r2SCAN predicts that a nanosheet of NbWTe4 has an E_f of -0.3 eV/atom.
HSE06+D3(BJ) predicts that TiSe2 in R-3m, no. 166 (at 8 GPa) has a DOS near EF (about ±0.2 eV) of 0.199 states/eV per atom and an average Fermi velocity of 6.002 10⁵ m/s.
HSE06 gives Sn2Pb2SSe3 in P3m1, no. 156 (at 4.5 GPa) a theoretical band gap Eg of 0.8 eV.
r2SCAN predicts that Ca5In4Al in P4/mmm has a DOS near EF (about ±0.2 eV) of 0.419 states/eV per atom, a VRH shear modulus G of 22.29 GPa, an aggregate Young's modulus Y (VRH) of 55.97 GPa, a second-order elastic constant C11 of 49.77 GPa, a second-order elastic constant C12 of 32.94 GPa and a second-order elastic constant C13 of 32.48 GPa.
PBEsol gives Ba2CdSeO6 in Fm-3m, no. 225 an E_f of -1.8 eV/atom.
rMGGAC gives CdGeAs2 in P-4m2, no. 115 a DOS near EF (about ±0.2 eV) of 0.031 states/eV per atom.
N12 gives MoNi3Ag4 in R3m, no. 160 (at the lattice parameters of CoNi3Ag4) a magnetic moment of 0.1 μB per atom.
PET-OMat-S (machine-learned potential) gives Cs4AuH3 in Fmmm, no. 69 (ordered variant in Fmm2) an E_f of -0.2 eV/atom.